Calculated properties

With harmonic transition-state theory on rev-vdW-DF2, we obtain for MoOCl₄* → MoCl₄* + O* on Mo(110) precovered with 5.3 CO/nm² (periodic surface cell of 1.12 square nanometres) (remark: this method missed its lab check on clean surfaces' barriers; the saddle has no imaginary mode on a rigid slab; the layer rearranges into a higher form than its reference, and a lower one may exist; any barrier to entering the layer is left out; may be too fast, as any rise to the separated fragments isn't counted; further bonds break past the saddle) a log10 of the reactive sticking coefficient at 300 °C, neglecting site blocking by the layer of 0.0. With ωB97M-V/SMD//B3LYP-D4, we obtain for F⁻-induced Si–Ge bond scission in the SiGe model cluster Si(GeH₃)(OH)₂-GeH₃ in water (1 extra explicit H2O, 1 M etchant, associative mechanism) (remark: this method missed its lab check; with so few waters the barrier may be far off; ωB97M-V's barriers for Ge and SiGe are far above those from measured etch rates) a ΔE‡_elec(gas) contribution to ΔG‡ (25 °C) of 22.2 kJ/mol, a continuum solvation contribution to the Gibbs energy of activation at 25 °C of -3.2 kJ/mol, a zero-point energy contribution to the Gibbs free energy of activation at 25 °C of -0.9 kJ/mol, a thermal contribution to the activation enthalpy (excluding zero-point energy) at 25 °C of -0.2 kJ/mol and an entropy correction (-TΔS) to the Gibbs activation energy at 25 °C of 1.2 kJ/mol. Calculations on the band of the symmetric C-H stretch of CH3 bonded to Si (3 modes per cell) at the reacting site after the step N-H* + SiMe3(NMe2) → N-SiMe3* + HNMe2 on amorphous Si3N4 with 4.3 NH2 and 4.3 NH per nm² (1.2 nm² cell) with rev-vdW-DF2 (remark: such values missed their lab check in r2SCAN+rVV10; one small patch, and a learned potential made the glass; the product may have lower forms) yield a harmonic band position averaged over modes with intensities as weights of 2921 cm-1. With RPBE//rev-vdW-DF2, we obtain for the reaction Al(CH3CH(CH2)CH3)3* → Al(CH3CH(CH2)CH3)2* + CH3CH(CH2)CH3* on Al/Sc-terminated Al3Sc(111) precovered with 2.0 acac per nm² (2.03 nm² cell, acac: acetylacetonate) (remark: the layer rearranges into a higher form than its reference, and a lower one may exist; the reactant is unbound in this method, so this means little; the top lies below the separated reactants or products) an E_TS − E_IS, with the adsorbed reactant as initial state of -0.25 eV. Calculations on Zn and Ti co-doped wurtzite AlN (8.33% and 8.33% of cation sites, respectively) ((0001) layer under equibiaxial strain of -2%, one Al₄₀Zn₄Ti₄N₄₈ special quasi-random cell, domain-wall-free polarity inversion through the h-BN-like layered structure) with r2SCAN+rVV10 (remark: this method missed its lab check; real films switch at far lower fields) yield an intrinsic coercive field for forward switching, from the steepest slope of the energy path of 40.6 MV/cm and an E_c (intrinsic, max. path slope, backward) of 40.4 MV/cm. With PBE0-D3(BJ)/SMD//B3LYP-D4, we obtain for the reaction of H₃PO₄ with SiF₃–NHCH₃ (model compound for SiCN) that cleaves the Si–N linkage in aqueous solution (3 additional explicit water molecules, 1 M etchant, associative mechanism) (remark: this method missed its lab check; ωB97M-V's Si-N barriers are far below those from measured etch rates) a Gibbs free energy barrier at 25 °C (largest rise from the reactants or any preceding minimum) of 62.9 kJ/mol and a log10 of the Eyring rate constant per bond (s⁻¹) at 25 °C and 1 M etchant of 1.8. With HISS, we obtain for Li on Zn's site next to Si on Ga's site in InGaZnO4 [P2/m] (with its cations ordered, net spin 1 μB at charge +1 and 0 μB at charge 0) (remark: such barriers missed their lab check, and real ones can be far lower) a classical barrier for electron capture at charge state +1 (configuration-coordinate diagram) of 0.57 eV. Calculations on Pd solute in orthorhombic Si2 Ti1 [Cmcm] (chemical potentials bounded by the elemental phases or spontaneous vacancy formation, competing compounds not considered) with r²SCAN (remark: not checked against measurements) yield an equilibrium interstitial diffusion activation energy Q in the Ti-rich limit, measured from its lowest-energy site of 5.49 eV and an equilibrium interstitial diffusion activation energy Q in the Si-rich limit, measured from its lowest-energy site of 4.79 eV. Calculations on diamond (space group Fd-3m) doped with 0.781 at.% substitutional germanium on carbon sites (1.4×10²¹ atoms/cm³) (non-SOC calculation, ordered array of neutral impurities, host at its undoped r2SCAN lattice constants) with TASK on r2SCAN geometries (remark: not checked against measurements) yield a host-band free-carrier count per dopant of 0.00. Calculations on the reaction Ni(iPr-amd)2(g) + 2 SiH3N(CH3)2(g) → NiSi2(s) + 7 C2H4(g) + 6 HCN(g) + 9 H2(g) (iPr-amd: N,N'-diisopropylacetamidinate) with optB88-vdW//rev-vdW-DF2 (remark: this method missed its lab check, putting depositions too far uphill) yield an electronic energy of reaction of 15.84 eV, a Gibbs free energy of reaction at 200 °C and 1 bar partial pressure of each gas of 0.26 eV, a Gibbs free energy of reaction at 300 °C and 1 bar partial pressure of each gas of -2.47 eV and a Gibbs free energy of reaction at 400 °C and 1 bar partial pressure of each gas of -5.20 eV. Calculations on Ru on Zn's site in wurtzite ZnO [P63mc] (net spin 1 μB at charge +3 and 0 μB at charge +2) with HISS yield a mass-weighted displacement ΔQ between charge states +3 and +2 of 2.40 amu^½ Å and a largest single-atom relaxation between charge states +3 and +2 of 0.16 angstrom. Calculations on N incorporated on the O sublattice in hafnon (HfSiO₄) with G0W0@r2SCAN + r2SCAN relaxation energies (remark: an unsure finite-size correction; the carriers may be the host's own; a charge may not be stable; the host's gap may be too narrow; not converged with the cell's size; not checked against measurements) yield a (5+/4+) CTL above the VBM of 0.52 eV.